Simulation summary

Crystal  Case  Method  Remark  Work function φ [eV]
BiSbSeTe₂  zinc on the antimony site in a sheet, 25% Zn substitution  r2SCAN+D3(BJ)  doubtful  5.5
Ag  film with its surfaces parallel to the (001) planes, approximately 12 Å thick, with Pt on the outermost Ag sites  r2SCAN  -  5.8